Simulation summary

Task: estimate the DD-r²SCANH with spin-orbit coupling result for CsSnI3 (Pnma).
Answer: calculated band gap Eg 1.07 eV

Task: estimate the DFT (r2SCAN) result for TiRuP (P-62m, hexagonal).
Answer: shear modulus 109.3 GPa and modulus of elasticity in tension 284 GPa